Simulation summary

At the PBEsol level, Ni substituting for Sn in pyrite-type SnO2 (Pa-3) (1 in 16) shows a substitution energy of 4.18 eV.
At the r²SCAN level, the (001) surface of K2IrCl2Br4 (C2/m) (5.8 Å film) shows a density of states within about 0.2 eV of the Fermi level of 0.400 states/eV per atom, a spin polarisation near the Fermi level of -91.79 % and a largest spin moment on one atom of 0.598 μB.
At the PBEsol level, Zr2GeSiO8 (C2, #5) shows a mean distance from Zr to its 4 nearest neighbours of 1.943 Å.
At the LDA level, titanium chromium telluride (TiCr3Te8) (R-3m, #166) shows a magnetic moment of 0.60 μB per atom.
At the r2SCAN-L level, substitutional Ga on the Al site (next to 6 Al and 6 Nb) in intermetallic Nb3Al5 (P4/mmm, #123) (1/20 substitution) (remark: doubtful: it includes the strain energy of another functional's geometry) shows a substitution energy of 0.23 eV.
At the r²SCAN level, substitutional Au on the Mg site in layered hexagonal MgMoN2 (1/8 substitution) shows a substitution energy of 7.25 eV.
At the N12 level, Ta substituting for Cu in CuBS2 (I-42d) (1 in 8) (remark: doubtful: it includes the strain energy of another functional's geometry) shows a substitution energy of 3.96 eV.
At the PET-OMat-S (machine-learned potential) level, Ag2InSe2S (Cc, #9) shows a bulk modulus of 48 GPa.
According to r2SCAN+D3(BJ), a sheet of VPO5 (P4/nmm) (2 layers) has an electron affinity of 6.17 eV.
At the SevenNet-l3i5 (machine-learned potential) level, intermetallic MnAu2Ag (I-4m2, #119) shows a bulk modulus of 113 GPa.
According to rVV10, metallic rhodium (R-3m, #166) has a density of states within about 0.2 eV of the Fermi level of 1.551 states/eV per atom and a mean Fermi velocity of 3.949 10⁵ m/s.
According to r²SCAN, titanium chromium gallium sulfide (Ti2Cr2GaS8) (Imm2, #44) has a lattice constant a of 7.022 Å, a lattice constant b of 7.088 Å and a lattice constant c of 9.857 Å.
According to PBEsol, the (010) surface plane of Cu2CdGeSTe3 (Cm, #8) (slab thickness = 8.4 Å) has an ionization energy of 4.95 eV.
At the r²SCAN level, substitutional Ru on the Fe site in intermetallic Fe2CoNi4 (I4/mmm, #139) (with 10% ruthenium) shows a density of states within about 0.4 eV of the Fermi level of 0.957 states/eV per atom, a spin polarisation near the Fermi level of -63.46 %, a net spin moment of the cell of 47.4 μB and a largest spin moment on one atom of 2.805 μB.
At the PBEsol level, substitutional Cd on the Zn site in hafnium zinc gallium nitride (Hf4ZnGaN2) (P-6m2, #187) (1/4 substitution) shows a substitution energy of 0.21 eV.
According to r²SCAN, a neutral Sr vacancy in SrCaSSe (R3m) (28-atom cell) (remark: doubtful: the moment doesn't fit the electron count, so bands are partly filled on this k-mesh) has a net spin moment of the cell of 1.778 μB and a largest spin moment on one atom of 0.307 μB.
At the TM level, hafnium iridium boride (Hf3Ir5B2) (P4/mbm, #127) shows a density of states within about 0.4 eV of the Fermi level of 0.318 states/eV per atom.
At the HISS level, a neutral Ga vacancy (7-fold site) in barium gallium oxide (Ba4Ga2O) (P21/m, #11) (28-site supercell) shows a density of states within about 0.4 eV of the Fermi level of 0.592 states/eV per atom.
According to PBEsol, a neutral O interstitial in Ag2CuAlSe4 (I-4) (32-atom cell) has a density of states within about 0.4 eV of the Fermi level of 0.593 states/eV per atom.
At the HSE06 level, the (110) surface of Ta2WMo3N4 (P4mm) (4.2 Å film) shows a work function of 3.32 eV.
At the BEEF-vdW level, substitutional Li on the Mg site in magnesium iron bismuth oxide (MgFeBi2O6) (R3, #146) (1/4 substitution) shows a density of states within about 0.4 eV of the Fermi level of 0.293 states/eV per atom, a spin polarisation near the Fermi level of -97.51 %, a net spin moment of the cell of 8.998 μB and a largest spin moment on one atom of 1.912 μB.
According to LDA, the (110) surface plane of intermetallic MgZrZn2 (P4/mmm, #123) (slab thickness = 8.7 Å) (remark: doubtful: it includes the strain energy of another functional's geometry) has a surface energy of 1.61 J/m².
According to PBEsol, a neutral Ca vacancy in Ca2Cu3AlGe4 (P-4m2) (30-atom cell) has a density of states within about 0.4 eV of the Fermi level of 0.308 states/eV per atom.
At the HSE06 level, substitutional Ge on the Al site (next to 4 Rh and 4 Ru) in intermetallic RuRhCoAl3 (P4mm, #99) (1/12 substitution) shows a density of states within about 0.4 eV of the Fermi level of 0.167 states/eV per atom.
At the HSE06 level, a neutral Se-on-S antisite defect in Pb2SSe (P4/nmm, #129) (32-atom supercell, referenced to the pure elements) (remark: doubtful: it includes the strain energy of another functional's geometry) shows a formation energy of -0.09 eV.
According to LDA, substitutional Mg on the Sc site in scandium indium gallium nitride (ScIn2GaN4) (Cm, #8) (1/4 substitution) (remark: doubtful: it includes the strain energy of another functional's geometry) has a substitution energy of 3.13 eV.
At the PET-OMat-S (machine-learned potential) level, S substituting for Te (site 3 of 3) in Ag2SnTe3 (Cc) (1 in 18) shows a substitution energy of -0.10 eV.
At the HSE06 level, In substituting for Hg in Mg2Cd3HgTe6 (P3m1) (1 in 4) shows a calculated gap between filled and empty levels of 0.000 eV.
According to SevenNet-l3i5 (machine-learned potential), substitutional Bi on the Mg site (site 2 of 2) in Mg2Zn3SSe4 (R3m, #160) (1/8 substitution) has a substitution energy of 2.71 eV.
According to PBEsol, the (10-10) surface plane of titanium molybdenum carbide (TiMoC2) (R-3m, #166) (slab thickness = 3.5 Å) has a work function of 3.91 eV.
At the LDA level, a neutral Sn vacancy in thallium trichlorostannate (R-3, #148) (30-atom supercell, referenced to the pure elements) (remark: doubtful: it includes the strain energy of another functional's geometry) shows a formation energy of 1.17 eV.
According to PBEsol+DMFT, substitutional Ti on the vanadium site in vanadium cadmium chloride (V2CdCl6) (C2/m, #12) (1/6 substitution) (remark: not the ground state) has a largest lasting moment of a d shell in the paramagnet of 2.971 μB and a largest instantaneous moment of a d shell of 3.046 μB.